{"formula": "a-InGaZnO (In:Ga:Zn = 3:1:1)", "case": "In atom (neighbours O at 2.08, 2.09, 2.24 and 2.37 Å; nearest metal Ga at 3.11 Å; 1.89 Å from the defect) with the most spin in its sphere at an O vacancy (charge +1; the missing O was bonded to 3 In and 1 Ga; nearest metals In at 1.9 Å, Ga at 2.0 Å, In at 2.7 Å, In at 2.7 Å and In at 3.6 Å)", "xc": "LAK on r2SCAN geometries", "remark": "a learned potential made the glass; this form is never the stable one in HSE06", "net s spin on the atom (in its PAW sphere) [electrons]": 0.080, "net p spin on the atom (in its PAW sphere) [electrons]": 0.074, "net d spin on the atom (in its PAW sphere) [electrons]": 0.005}
{"formula": "a-Ga2O3", "case": "O atom (neighbours Ga at 1.85 Å (which has 5 O), Ga at 1.95 Å (5 O), Ga at 2.02 Å (5 O); H at 2.28 Å; 2.28 Å from the defect) at interstitial H (charge 0; as unbonded H; nearest metals Ga at 2.4 Å, Ga at 2.4 Å, Ga at 2.5 Å, Ga at 2.7 Å and Ga at 3.0 Å)", "xc": "HSE06 on r2SCAN geometries", "remark": "a learned potential made the glass; this form is never the stable one in HSE06", "net s spin on the atom (in its PAW sphere) [electrons]": 0.004, "net p spin on the atom (in its PAW sphere) [electrons]": 0.059}
{"formula": "amorphous In-Ga-Zn oxide (In:Ga:Zn = 2:3:1)", "case": "O atom (neighbours Ga at 1.83 Å (which has 4 O), Ga at 1.84 Å (3 O), Zn at 1.95 Å (4 O); 2.42 Å from the defect) at an O vacancy (charge +1; the missing O was bonded to 2 In and 1 Ga; nearest metals Ga at 1.8 Å, In at 2.5 Å, In at 2.5 Å, Zn at 2.9 Å and Ga at 3.0 Å)", "xc": "LAK on r2SCAN geometries", "remark": "a learned potential made the glass; it may ionize in a larger cell; this form is never the stable one in HSE06", "net s spin on the atom (in its PAW sphere) [electrons]": 0.012, "net p spin on the atom (in its PAW sphere) [electrons]": 0.050}
{"formula": "amorphous Ga-Zn oxide (Ga:Zn = 1:1)", "case": "Ga atom (neighbours O at 1.81, 1.81, 1.85 and 1.91 Å; nearest metal Ga at 2.96 Å; 4.61 Å from the defect) at an O vacancy (charge +1; the missing O was bonded to 1 Ga and 2 Zn; nearest metals Ga at 1.6 Å, Zn at 1.6 Å, Zn at 2.5 Å, Ga at 3.3 Å and Ga at 3.3 Å)", "xc": "HSE06 on r2SCAN geometries", "remark": "a learned potential made the glass; this form is never the stable one in HSE06", "net s spin on the atom (in its PAW sphere) [electrons]": 0.003, "net p spin on the atom (in its PAW sphere) [electrons]": 0.005, "net d spin on the atom (in its PAW sphere) [electrons]": 0.002}
{"formula": "a-InGaZnO4", "case": "Zn atom (neighbours O at 2.07, 2.08, 2.10 and 2.15 Å; H at 1.65 Å; nearest metal Zn at 2.74 Å; 1.65 Å from the defect) at an O vacancy holding one H (charge 0; as H on metal; the missing O was bonded to 1 In and 3 Zn; nearest metals In at 1.6 Å, Zn at 2.2 Å, Zn at 2.3 Å, Zn at 3.0 Å and In at 3.2 Å)", "xc": "LAK on r2SCAN geometries", "remark": "a learned potential made the glass; it may ionize in a larger cell; this form is never the stable one in HSE06", "net s spin on the atom (in its PAW sphere) [electrons]": 0.050, "net p spin on the atom (in its PAW sphere) [electrons]": 0.034, "net d spin on the atom (in its PAW sphere) [electrons]": 0.006}
{"formula": "amorphous In-Ga-O with In:Ga = 1:1", "case": "In atom (neighbours O at 2.05, 2.05, 2.08 and 2.25 Å; nearest metal Ga at 3.03 Å; 1.97 Å from the defect) with the most spin in its sphere at an O vacancy (charge +1; the missing O was bonded to 3 In; nearest metals In at 2.0 Å, In at 2.0 Å, In at 2.4 Å, Ga at 3.2 Å and In at 3.5 Å)", "xc": "r²SCAN", "remark": "a learned potential made the glass; this form is never the stable one in HSE06", "net s spin on the atom (in its PAW sphere) [electrons]": 0.064, "net p spin on the atom (in its PAW sphere) [electrons]": 0.052, "net d spin on the atom (in its PAW sphere) [electrons]": 0.011}
{"formula": "amorphous In-Zn-O with In:Zn = 1:5", "case": "H atom (neighbours Zn at 1.71 Å (which has 3 O), Zn at 1.82 Å (4 O), Zn at 2.12 Å (4 O); nearest O at 2.51 and 2.62 Å) at interstitial H (charge 0; as H on metal; nearest metals Zn at 1.7 Å, Zn at 1.8 Å, Zn at 2.1 Å, Zn at 3.0 Å and Zn at 3.1 Å)", "xc": "LAK on r2SCAN geometries", "remark": "a learned potential made the glass; the structure isn't a minimum in HSE06; this form is never the stable one in HSE06", "net s spin on the atom (in its PAW sphere) [electrons]": 0.111}
{"formula": "amorphous In-Ga-O with In:Ga = 1:2", "case": "Ga atom (neighbours O at 1.81, 1.85 and 1.89 Å; nearest metal Ga at 2.86 Å; 1.91 Å from the defect) with the most spin in its sphere at an O vacancy (charge +1; the missing O was bonded to 2 In and 1 Ga; nearest metals Ga at 1.9 Å, In at 2.1 Å, In at 2.7 Å, Ga at 3.5 Å and Ga at 3.5 Å)", "xc": "HSE06 on r2SCAN geometries", "remark": "a learned potential made the glass; this form is never the stable one in HSE06", "net s spin on the atom (in its PAW sphere) [electrons]": 0.066, "net p spin on the atom (in its PAW sphere) [electrons]": 0.094, "net d spin on the atom (in its PAW sphere) [electrons]": 0.006}